Formula; System; Method; Remark; Result
3-layer WS₂ with AbA BcB CaC stacking; sites lettered from the bottom, anions in capitals; rev-vdW-DF2; "not checked against measurements; this method probably binds layers somewhat too strongly"; interlayer binding energy E_b per interface 22.44 meV/Å^2
HfSe₂ monolayer supported on a polar α-In₂Se₃-like In₂Te₃ monolayer; 2×2 on √3×√3 cells, rotated by 30°, the polar layer strained to fit, the polar layer's dipole towards HfSe2, which lies on its fourfold side; r²SCAN+rVV10; "not checked against measurements; rough, as the gap is nearly or fully closed"; "interlayer binding energy E_b 12.71 meV/Å^2; interlayer gap Δz between the interfacial atomic planes 3.540 angstrom; change in electrostatic potential from the vacuum below to the vacuum above 0.798 V; interlayer electron transfer (polar layer → HfSe₂) 4.72 ×10¹² cm⁻²"
bilayer of GaSe-type Ga2SSe (S-Ga-Ga-Se from the bottom) on H-MoTe2 sliding from AbA BaaB to AbA CbbC stacking; sites lettered from the bottom, anions in capitals, strained to a common lattice; r²SCAN+rVV10; not checked against measurements; "interlayer binding energy (in AbA BaaB stacking) 17.57 meV/Å²; sliding barrier (out of AbA BaaB stacking) 19.72 meV per unit cell; sliding barrier per area (out of AbA BaaB stacking) 1.757 meV/Å²; sliding barrier (out of AbA CbbC stacking) 8.56 meV per unit cell"
antiparallel bilayer of H-WTe2 on SnS2 sliding from AbC AcA to AbC BaB stacking; sites lettered from the bottom, anions in capitals, strained to a common lattice; LDA; "not checked against measurements; rough, as the gap is nearly or fully closed; the LDA lacks long-range dispersion"; interlayer binding energy (in AbC AcA stacking) 14.56 meV/Å²
a parallel bilayer of GaSe-type AlS on GaS sliding from AbbA BccB to AbbA CaaC stacking; sites lettered from the bottom, anions in capitals, strained to a common lattice; rev-vdW-DF2; "not checked against measurements; this method probably binds layers somewhat too strongly"; "interlayer binding energy (in AbbA CaaC stacking) 16.24 meV/Å²; sliding barrier (out of AbbA CaaC stacking) 13.17 meV per unit cell; sliding barrier per area (out of AbbA CaaC stacking) 1.184 meV/Å²; sliding barrier (out of AbbA BccB stacking) 12.66 meV per unit cell"
antiparallel bilayer of MoGe2N4 sliding from AbBcBbA BaAcAaB to AbBcBbA CbBaBbC stacking; sites lettered from the bottom, anions in capitals; LDA; "not checked against measurements; the LDA lacks long-range dispersion"; interlayer binding energy (in AbBcBbA BaAcAaB stacking) 13.15 meV/Å²
3-layer stack of α-In2Se3 (fourfold side down) in AbBcA CbBaC AbBcA stacking; sites lettered from the bottom, anions in capitals; optB86b-vdW; "not checked against measurements; rough, as the gap is nearly or fully closed; sensitive to the choice of valence shells"; interlayer binding energy E_b per interface 20.61 meV/Å^2
HfSSe on HfSe₂ with the Se plane at the interface (Se-Hf-S upward), sliding from AbC AcB to AbC BaC stacking; sites lettered from the bottom, anions in capitals, strained to a common lattice; LDA; "not checked against measurements; rough, as the gap is nearly or fully closed; the LDA lacks long-range dispersion"; areal interlayer binding energy of the AbC AcB stacked bilayer 11.97 meV/Å^2
MoS₂ (N = 5) in the AbA–CaC–BcB–AbA–BaB stacking order; sites lettered from the bottom, anions in capitals; rev-vdW-DF2; "not checked against measurements; this method probably binds layers somewhat too strongly"; interlayer binding energy E_b per interface 22.69 meV/Å^2
antiparallel bilayer of CdI2-type ZnBr2 on HfSe2 sliding from AbC AcB to AbC BaC stacking; sites lettered from the bottom, anions in capitals, strained to a common lattice; LDA; "not checked against measurements; the LDA lacks long-range dispersion"; areal interlayer binding energy of the AbC AcB stacked bilayer 9.77 meV/Å^2
bilayer of MoSiGeN4 (N-Ge-N-Mo-N-Si-N from the bottom) on MoSiGeN4 (N-Si-N-Mo-N-Ge-N from the bottom) sliding from AbBcBbA BaAcAaB to AbBcBbA CbBaBbC stacking; sites lettered from the bottom, anions in capitals; rev-vdW-DF2; "not checked against measurements; this method probably binds layers somewhat too strongly"; "interlayer binding energy (in AbBcBbA BaAcAaB stacking) 22.66 meV/Å²; sliding barrier (out of AbBcBbA BaAcAaB stacking) 31.82 meV per unit cell; sliding barrier per area (out of AbBcBbA BaAcAaB stacking) 4.208 meV/Å²; sliding barrier (out of AbBcBbA CbBaBbC stacking) 1.58 meV per unit cell"
bilayer of MoSiGeN4 (N-Ge-N-Mo-N-Si-N from the bottom) on WSi2N4 sliding from AbBcBbA BcCaCcB to AbBcBbA CaAbAaC stacking; sites lettered from the bottom, anions in capitals, strained to a common lattice; LDA; "not checked against measurements; the LDA lacks long-range dispersion"; interlayer binding energy (in AbBcBbA BcCaCcB stacking) 9.99 meV/Å²